Calculated properties

Formula  System  Theory  Remark  Result
α-cristobalite SiO2(101) with 4.9 single silanols per nm²  reaction O-V(C5H5)* + H2O → O-V(OH)* + CpH (co-reactant's ligand exchange; following O-H* + VCp2 → O-V(C5H5)* + CpH; the grafted V is bonded to one O and one OH of the surface), 1.63 nm² cell  transition-state theory on rev-vdW-DF2//r²SCAN+rVV10  r2SCAN+rVV10 missed its lab check on barriers; a lower path may exist; the products lie above the transition state  log k (base 10, s⁻¹) referenced to the adsorbed state, T = 300 °C 4.5; log k (base 10, s⁻¹) referenced to the adsorbed state, T = 400 °C 5.6
otherwise clean Si(001)-2×1  reaction Si2H5* → SiH2* + SiH3* (decomposition of an adsorbed fragment; the group's SiH3 moves to a surface Si atom that is three or more bonds from its site, and its Si atom bonds to a surface Si atom that is two bonds from its site) at the two atoms of one dimer (Si-Si2H5 and Si-H), 2.36 nm² cell  transition-state theory on HSE06-D3(BJ)//r²SCAN+rVV10  r2SCAN+rVV10 missed its lab check on barriers; a state with two lone dangling bonds may have a lower, spin-polarized form; other bonds change too; the reference surface relaxed to a lower form  log₁₀ of the first-order rate constant for barrier crossing at 400 °C, in s⁻¹ 1.6; log₁₀ of the first-order rate constant for barrier crossing at 600 °C, in s⁻¹ 4.1; log₁₀ of the first-order rate constant for barrier crossing at 800 °C, in s⁻¹ 5.7; log₁₀ of the first-order rate constant for barrier crossing at 1000 °C, in s⁻¹ 6.8